Simulation summary

LaMo2Si2N (space group I4/mmm) by SevenNet-l3i5 (machine-learned potential) → atomic volume 17.3 Å^3/atom
WRu2Ni (space group P4/mmm), -2% uniaxial strain along [001] by r2SCAN → average lateral strain 0.807 %
ordered Sc0.6In0.4N (space group R-3m) by HSE06 → calculated smallest direct gap 3.039 eV
Ta3InB (space group Pm-3m) by PET-MAD-S 1.6 (machine-learned potential) → isotropic shear modulus μ (Hill approximation) 56.15 GPa, isotropic Young's modulus in the Voigt–Reuss–Hill (VRH) scheme 153.3 GPa, elastic stiffness coefficient c11 330.3 GPa, elastic stiffness coefficient c12 119.8 GPa, elastic stiffness coefficient c44 35.84 GPa, Poisson's ratio (Voigt–Reuss–Hill average) 0.365
Hf2Zr3TaCu2 (space group I4mm) by PET-OMat-S (machine-learned potential) → isotropic shear modulus μ (Hill approximation) 53.82 GPa, isotropic Young's modulus in the Voigt–Reuss–Hill (VRH) scheme 139.4 GPa, largest normal-mode wavenumber at the simulation cell's Brillouin-zone center 203.0 cm-1, E_mix (ref. HfZr2Cu and HfTa2Cu, both P4/mmm) 9.681 meV/atom, Poisson's ratio (Voigt–Reuss–Hill average) 0.295, longitudinal sound velocity vl (polycrystalline) 4.303 km s⁻¹
BaAu2P4 (space group Fddd) by HSE06 → calculated smallest direct gap 1.156 eV
sodium hexafluorotitanate (Na2TiF6) (space group P-62m), in the unit cell of Na2ZrF6 by HSE06+BSE → Eb (lowest direct exciton) 2.492 eV, lowest bright exciton energy 3.693 eV, n(589 nm) with excitonic effects 1.781 [experimental value: unstrained Na2TiF6 (hexagonal, P321): refractive index = 1.419 (at 589 nm, in the basal plane)]
Zr3NiAgCuAl3 (space group P-6) by HSE06 → calculated band gap Eg 0.00 eV
cubic manganese hexafluorozirconate (space group Fm-3m), +0.5% equibiaxial strain in (001) by PBEsol → atomic volume 17.4 Å^3/atom
KNa2POS3 (space group Cm) by PBEsol → formation energy per atom -1.27 eV per atom
Li2Be2PSb (space group P4mm) by HSEsol → conduction-band effective mass 0.31 m_e
CdMgSSe (space group P-4m2) by HSE06 → calculated smallest direct gap 2.717 eV